crystal & symmetry & method & energy above hull [meV/atom] & cohesive energy [eV/atom] & density [g/cm³] \\
\hline
Cs3GeCl6 & P21/c & r²SCAN+rVV10 & 108 & 3.21 & 3.27 \\